{"formula": "BBr₃ on Mo(110)", "xc": "rev-vdW-DF2", "remark": "this method missed its lab check on binding energies; some starts fell apart, so it may be short-lived", "adsorption free energy in the harmonic approximation at 200 °C and 10 Pa [eV]": 0.42, "adsorption free energy in the harmonic approximation at 300 °C and 10 Pa [eV]": 0.67, "adsorption free energy in the harmonic approximation at 400 °C and 10 Pa [eV]": 0.92}